Computed values

When Rh2CoSn (I4/mmm, No. 139) is calculated with DFT (r2SCAN), the phonon contribution to the Helmholtz free energy (T = 50 K) is 29 meV/atom, the phonon contribution to the Helmholtz free energy (T = 100 K) is 25 meV/atom, the phonon contribution to the Helmholtz free energy (T = 200 K) is 6 meV/atom, the phonon contribution to the Helmholtz free energy (T = 298 K) is -24 meV/atom, the phonon contribution to the Helmholtz free energy (T = 600 K) is -160 meV/atom and the phonon contribution to the Helmholtz free energy (T = 1000 K) is -399 meV/atom.
We ran DFT (r2SCAN) on YAuSnS3 (Pnma, No. 62) and found that its phonon contribution to the Helmholtz free energy (T = 50 K) is 30 meV/atom, its phonon contribution to the Helmholtz free energy (T = 100 K) is 25 meV/atom, its phonon contribution to the Helmholtz free energy (T = 200 K) is 2 meV/atom, its phonon contribution to the Helmholtz free energy (T = 298 K) is -30 meV/atom, its phonon contribution to the Helmholtz free energy (T = 600 K) is -174 meV/atom and its phonon contribution to the Helmholtz free energy (T = 1000 K) is -424 meV/atom.
We ran DFT (r2SCAN) on YbCu4Ag (F-43m, No. 216) and found that its phonon contribution to the Helmholtz free energy (T = 50 K) is 25 meV/atom, its phonon contribution to the Helmholtz free energy (T = 100 K) is 20 meV/atom, its phonon contribution to the Helmholtz free energy (T = 200 K) is -2 meV/atom, its phonon contribution to the Helmholtz free energy (T = 298 K) is -36 meV/atom, its phonon contribution to the Helmholtz free energy (T = 600 K) is -183 meV/atom and its phonon contribution to the Helmholtz free energy (T = 1000 K) is -438 meV/atom.
When rhombohedral FeF3 (R-3c) is calculated with r2SCAN+U, the phonon contribution to the Helmholtz free energy (T = 50 K) is 55 meV/atom, the phonon contribution to the Helmholtz free energy (T = 100 K) is 53 meV/atom, the phonon contribution to the Helmholtz free energy (T = 200 K) is 42 meV/atom, the phonon contribution to the Helmholtz free energy (T = 298 K) is 23 meV/atom, the phonon contribution to the Helmholtz free energy (T = 600 K) is -75 meV/atom and the phonon contribution to the Helmholtz free energy (T = 1000 K) is -262 meV/atom.
We ran r2SCAN+rVV10 on GeSiS3 (P21/c, No. 14) and found that its phonon contribution to the Helmholtz free energy (T = 50 K) is 47 meV/atom, its phonon contribution to the Helmholtz free energy (T = 100 K) is 43 meV/atom, its phonon contribution to the Helmholtz free energy (T = 200 K) is 28 meV/atom, its phonon contribution to the Helmholtz free energy (T = 298 K) is 3 meV/atom, its phonon contribution to the Helmholtz free energy (T = 600 K) is -112 meV/atom and its phonon contribution to the Helmholtz free energy (T = 1000 K) is -322 meV/atom.
We ran r2SCAN+U on Sc2GaVO6 (R3, No. 146) and found that its phonon contribution to the Helmholtz free energy (T = 50 K) is 68 meV/atom, its phonon contribution to the Helmholtz free energy (T = 100 K) is 67 meV/atom, its phonon contribution to the Helmholtz free energy (T = 200 K) is 61 meV/atom, its phonon contribution to the Helmholtz free energy (T = 298 K) is 47 meV/atom, its phonon contribution to the Helmholtz free energy (T = 600 K) is -31 meV/atom and its phonon contribution to the Helmholtz free energy (T = 1000 K) is -190 meV/atom.
We ran r2SCAN+rVV10 on K3LuSb2 (Ibam) and found that its phonon contribution to the Helmholtz free energy (T = 50 K) is 16 meV/atom, its phonon contribution to the Helmholtz free energy (T = 100 K) is 7 meV/atom, its phonon contribution to the Helmholtz free energy (T = 200 K) is -25 meV/atom, its phonon contribution to the Helmholtz free energy (T = 298 K) is -69 meV/atom, its phonon contribution to the Helmholtz free energy (T = 600 K) is -248 meV/atom and its phonon contribution to the Helmholtz free energy (T = 1000 K) is -545 meV/atom.
We ran r2SCAN+U on Li2NiO2 (Immm, No. 71) and found that its phonon contribution to the Helmholtz free energy (T = 50 K) is 78 meV/atom, its phonon contribution to the Helmholtz free energy (T = 100 K) is 77 meV/atom, its phonon contribution to the Helmholtz free energy (T = 200 K) is 72 meV/atom, its phonon contribution to the Helmholtz free energy (T = 298 K) is 61 meV/atom, its phonon contribution to the Helmholtz free energy (T = 600 K) is -8 meV/atom and its phonon contribution to the Helmholtz free energy (T = 1000 K) is -153 meV/atom.
When Ag2GeTe2Se (Cmc21, No. 36) is calculated with r2SCAN+rVV10, the phonon contribution to the Helmholtz free energy (T = 50 K) is 19 meV/atom, the phonon contribution to the Helmholtz free energy (T = 100 K) is 10 meV/atom, the phonon contribution to the Helmholtz free energy (T = 200 K) is -22 meV/atom, the phonon contribution to the Helmholtz free energy (T = 298 K) is -64 meV/atom, the phonon contribution to the Helmholtz free energy (T = 600 K) is -240 meV/atom and the phonon contribution to the Helmholtz free energy (T = 1000 K) is -533 meV/atom.
We ran DFT (r2SCAN) on Nd3AgSiS7 (P63, No. 173) and found that its phonon contribution to the Helmholtz free energy (T = 50 K) is 39 meV/atom, its phonon contribution to the Helmholtz free energy (T = 100 K) is 35 meV/atom, its phonon contribution to the Helmholtz free energy (T = 200 K) is 18 meV/atom, its phonon contribution to the Helmholtz free energy (T = 298 K) is -8 meV/atom, its phonon contribution to the Helmholtz free energy (T = 600 K) is -132 meV/atom and its phonon contribution to the Helmholtz free energy (T = 1000 K) is -354 meV/atom.
We ran r2SCAN+U on TiV3O8 (P1, No. 1) and found that its phonon contribution to the Helmholtz free energy (T = 50 K) is 75 meV/atom, its phonon contribution to the Helmholtz free energy (T = 100 K) is 74 meV/atom, its phonon contribution to the Helmholtz free energy (T = 200 K) is 68 meV/atom, its phonon contribution to the Helmholtz free energy (T = 298 K) is 55 meV/atom, its phonon contribution to the Helmholtz free energy (T = 600 K) is -20 meV/atom and its phonon contribution to the Helmholtz free energy (T = 1000 K) is -173 meV/atom.
We ran r2SCAN+rVV10 on FeSn2(CN)6 (P-3, No. 147) and found that its phonon contribution to the Helmholtz free energy (T = 50 K) is 103 meV/atom, its phonon contribution to the Helmholtz free energy (T = 100 K) is 101 meV/atom, its phonon contribution to the Helmholtz free energy (T = 200 K) is 90 meV/atom, its phonon contribution to the Helmholtz free energy (T = 298 K) is 73 meV/atom, its phonon contribution to the Helmholtz free energy (T = 600 K) is -14 meV/atom and its phonon contribution to the Helmholtz free energy (T = 1000 K) is -179 meV/atom.
We ran DFT (r2SCAN) on Ir3Ge7 (Im-3m) and found that its phonon contribution to the Helmholtz free energy (T = 50 K) is 31 meV/atom, its phonon contribution to the Helmholtz free energy (T = 100 K) is 28 meV/atom, its phonon contribution to the Helmholtz free energy (T = 200 K) is 10 meV/atom, its phonon contribution to the Helmholtz free energy (T = 298 K) is -18 meV/atom, its phonon contribution to the Helmholtz free energy (T = 600 K) is -149 meV/atom and its phonon contribution to the Helmholtz free energy (T = 1000 K) is -382 meV/atom.
When BaSiN2 (Cmce) is calculated with DFT (r2SCAN), the phonon contribution to the Helmholtz free energy (T = 50 K) is 79 meV/atom, the phonon contribution to the Helmholtz free energy (T = 100 K) is 77 meV/atom, the phonon contribution to the Helmholtz free energy (T = 200 K) is 66 meV/atom, the phonon contribution to the Helmholtz free energy (T = 298 K) is 49 meV/atom, the phonon contribution to the Helmholtz free energy (T = 600 K) is -36 meV/atom and the phonon contribution to the Helmholtz free energy (T = 1000 K) is -202 meV/atom.
We ran r2SCAN+U on MnTi4(PO4)6 (R-3) and found that its phonon contribution to the Helmholtz free energy (T = 50 K) is 93 meV/atom, its phonon contribution to the Helmholtz free energy (T = 100 K) is 92 meV/atom, its phonon contribution to the Helmholtz free energy (T = 200 K) is 85 meV/atom, its phonon contribution to the Helmholtz free energy (T = 298 K) is 71 meV/atom, its phonon contribution to the Helmholtz free energy (T = 600 K) is 0.0 meV/atom and its phonon contribution to the Helmholtz free energy (T = 1000 K) is -146 meV/atom.
When Cu2HgSnTe2S2 (C2) is calculated with r2SCAN+rVV10, the phonon contribution to the Helmholtz free energy (T = 50 K) is 25 meV/atom, the phonon contribution to the Helmholtz free energy (T = 100 K) is 19 meV/atom, the phonon contribution to the Helmholtz free energy (T = 200 K) is -7 meV/atom, the phonon contribution to the Helmholtz free energy (T = 298 K) is -44 meV/atom, the phonon contribution to the Helmholtz free energy (T = 600 K) is -199 meV/atom and the phonon contribution to the Helmholtz free energy (T = 1000 K) is -466 meV/atom.
When HgZnSe2 (P-4m2, No. 115) is calculated with r2SCAN+rVV10, the phonon contribution to the Helmholtz free energy (T = 50 K) is 22 meV/atom, the phonon contribution to the Helmholtz free energy (T = 100 K) is 14 meV/atom, the phonon contribution to the Helmholtz free energy (T = 200 K) is -14 meV/atom, the phonon contribution to the Helmholtz free energy (T = 298 K) is -53 meV/atom, the phonon contribution to the Helmholtz free energy (T = 600 K) is -218 meV/atom and the phonon contribution to the Helmholtz free energy (T = 1000 K) is -497 meV/atom.
We ran r2SCAN+rVV10 on SrH4P2O6 (P-1, No. 2) and found that its phonon contribution to the Helmholtz free energy (T = 50 K) is 147 meV/atom, its phonon contribution to the Helmholtz free energy (T = 100 K) is 145 meV/atom, its phonon contribution to the Helmholtz free energy (T = 200 K) is 137 meV/atom, its phonon contribution to the Helmholtz free energy (T = 298 K) is 124 meV/atom, its phonon contribution to the Helmholtz free energy (T = 600 K) is 58 meV/atom and its phonon contribution to the Helmholtz free energy (T = 1000 K) is -74 meV/atom.
When Ca2MgAs2 (Cmc21, No. 36) is calculated with r2SCAN+rVV10, the phonon contribution to the Helmholtz free energy (T = 50 K) is 32 meV/atom, the phonon contribution to the Helmholtz free energy (T = 100 K) is 29 meV/atom, the phonon contribution to the Helmholtz free energy (T = 200 K) is 11 meV/atom, the phonon contribution to the Helmholtz free energy (T = 298 K) is -18 meV/atom, the phonon contribution to the Helmholtz free energy (T = 600 K) is -149 meV/atom and the phonon contribution to the Helmholtz free energy (T = 1000 K) is -381 meV/atom.
When Mn2PtS6 (C2/m, No. 12) is calculated with r2SCAN+rVV10, the phonon contribution to the Helmholtz free energy (T = 50 K) is 46 meV/atom, the phonon contribution to the Helmholtz free energy (T = 100 K) is 44 meV/atom, the phonon contribution to the Helmholtz free energy (T = 200 K) is 32 meV/atom, the phonon contribution to the Helmholtz free energy (T = 298 K) is 11 meV/atom, the phonon contribution to the Helmholtz free energy (T = 600 K) is -94 meV/atom and the phonon contribution to the Helmholtz free energy (T = 1000 K) is -292 meV/atom.
When CsEuBr3 (Pnma, No. 62) is calculated with r2SCAN+rVV10, the phonon contribution to the Helmholtz free energy (T = 50 K) is 11 meV/atom, the phonon contribution to the Helmholtz free energy (T = 100 K) is -1 meV/atom, the phonon contribution to the Helmholtz free energy (T = 200 K) is -40 meV/atom, the phonon contribution to the Helmholtz free energy (T = 298 K) is -91 meV/atom, the phonon contribution to the Helmholtz free energy (T = 600 K) is -292 meV/atom and the phonon contribution to the Helmholtz free energy (T = 1000 K) is -619 meV/atom.
When La3BiS6 (R-3, No. 148) is calculated with r2SCAN+rVV10, the phonon contribution to the Helmholtz free energy (T = 50 K) is 30 meV/atom, the phonon contribution to the Helmholtz free energy (T = 100 K) is 25 meV/atom, the phonon contribution to the Helmholtz free energy (T = 200 K) is 4 meV/atom, the phonon contribution to the Helmholtz free energy (T = 298 K) is -28 meV/atom, the phonon contribution to the Helmholtz free energy (T = 600 K) is -168 meV/atom and the phonon contribution to the Helmholtz free energy (T = 1000 K) is -413 meV/atom.
We ran DFT (r2SCAN) on ilmenite CdTiO3 and found that its phonon contribution to the Helmholtz free energy (T = 50 K) is 63 meV/atom, its phonon contribution to the Helmholtz free energy (T = 100 K) is 62 meV/atom, its phonon contribution to the Helmholtz free energy (T = 200 K) is 52 meV/atom, its phonon contribution to the Helmholtz free energy (T = 298 K) is 35 meV/atom, its phonon contribution to the Helmholtz free energy (T = 600 K) is -54 meV/atom and its phonon contribution to the Helmholtz free energy (T = 1000 K) is -228 meV/atom.
When CuVO3F (P-1, No. 2) is calculated with DFT (r2SCAN), the phonon contribution to the Helmholtz free energy (T = 50 K) is 69 meV/atom, the phonon contribution to the Helmholtz free energy (T = 100 K) is 68 meV/atom, the phonon contribution to the Helmholtz free energy (T = 200 K) is 59 meV/atom, the phonon contribution to the Helmholtz free energy (T = 298 K) is 43 meV/atom, the phonon contribution to the Helmholtz free energy (T = 600 K) is -41 meV/atom and the phonon contribution to the Helmholtz free energy (T = 1000 K) is -207 meV/atom.